Calculated properties

| Crystal | Symmetry | Case | Functional | Relative change in the (0001) interplanar spacing [%] |
|---|---|---|---|---|
| GaAl3O6 | R-3 | +2% biaxial strain in the (0001) plane | PBEsol | -0.984 |
| GaAl4P5 | R3m | +1% biaxial strain in the (0001) plane | PBEsol | -0.535 |
| hexagonal BN | - | (0001)-plane biaxial strain: +1% | rev-vdW-DF2 | 0.167 |
| ordered MoSe1.5Te0.5 | P3m1, No. 156 | (0001)-plane biaxial strain: -1% | PBE+D3(BJ) | 0.427 |
| Mn1 S1 Se1 Zn1 | P3m1, No. 156 | (0001)-plane biaxial strain: +0.8% | PBE | -0.644 |
| Al1 Ga5 N5 P1 | P3m1, No. 156 | (0001)-plane biaxial strain: +1.5% | PBE | -0.696 |
| NbMoS2Se2 | P3m1 | -1.2% biaxial strain in the (0001) plane | PBE+D3(BJ) | 0.456 |
| Hf1 Mo1 S4 | P-6m2, No. 187 | (0001)-plane biaxial strain: -1% | PBE+D3(BJ) | 0.285 |
| As3 N1 Si3 | P63/m, No. 176 | (0001)-plane biaxial strain: +3% | r2SCAN | -2.148 |
| Cd5 Mg1 S3 Se3 | P3m1, No. 156 | (0001)-plane biaxial strain: -1.5% | PBE | 1.279 |
| C1 N2 Ti3 | P-3m1, No. 164 | (0001)-plane biaxial strain: +1.5% | PBE | -0.845 |
| Cd1 Pb1 Te2 | R-3m, No. 166 | (0001)-plane biaxial strain: +1.5% | PBEsol | -1.704 |
| rhombohedral Bi2Se3 | R-3m | -1% biaxial strain in the (0001) plane | PBE+D3(BJ) | 1.056 |
| B2 Hg1 O6 Sr2 | R-3m, No. 166 | (0001)-plane biaxial strain: -3% | r2SCAN | 2.724 |
| As1 Ga2 N1 | P3m1, No. 156 | (0001)-plane biaxial strain: +2.4% | r2SCAN | -1.320 |
| ordered In0.5Ga0.5Se0.5Te0.5 | R3m, No. 160 | (0001)-plane biaxial strain: +2.4% | PBE+D3(BJ) | -1.757 |
| ordered Hg0.25Zn0.75Se0.5Te0.5 | P3m1, No. 156 | (0001)-plane biaxial strain: +1.5% | PBE | -0.915 |
| ordered W0.5Mo0.5N | P3m1, No. 156 | (0001)-plane biaxial strain: -1.5% | PBEsol | 1.020 |
| Hf3 N4 Nb1 | R-3m, No. 166 | (0001)-plane biaxial strain: -3% | PBE | 2.920 |
| Al2 Mg1 S2 Se2 | R-3m, No. 166 | (0001)-plane biaxial strain: -0.8% | PBE+D3(BJ) | 0.413 |
| Ga1 In1 O3 | R3c, No. 161 | (0001)-plane biaxial strain: +1.6% | PBEsol | -1.366 |
| ordered Ge1.5Sn1.5N4 | P-6, No. 174 | (0001)-plane biaxial strain: +2.4% | PBE | -0.804 |
| S6 Sn1 Ta3 | P63/mcm, No. 193 | (0001)-plane biaxial strain: -2% | PBE | 0.968 |
| ordered In0.25Ga0.25Al0.5Sb | P3m1, No. 156 | (0001)-plane biaxial strain: -1% | PBEsol | 0.469 |
| TiS2 | P-3m1 | -1.5% biaxial strain in the (0001) plane | PBE+D3(BJ) | 0.622 |
| C2 Si3 | R3m, No. 160 | (0001)-plane biaxial strain: -3% | rev-vdW-DF2 | 2.009 |
| Ga1 I3 O9 | P63, No. 173 | (0001)-plane biaxial strain: +3.6% | PBE | -3.872 |
| Ga1 Ge2 Sb1 Te5 | P3m1, No. 156 | (0001)-plane biaxial strain: +1.6% | rev-vdW-DF2 | -1.895 |
| 1T-TiSe2 | P-3m1 | +1.6% biaxial strain in the (0001) plane | rev-vdW-DF2 | -0.875 |
| ordered Ge0.5Si2.5N4 | R-3m, No. 166 | (0001)-plane biaxial strain: -1.5% | PBEsol | 0.399 |
| Rh1 Ru5 | P-3m1, No. 164 | (0001)-plane biaxial strain: +2.4% | PBE | -1.377 |
| In1 Te1 | P63/mmc, No. 194 | (0001)-plane biaxial strain: -3.6% | PBE+D3(BJ) | 2.044 |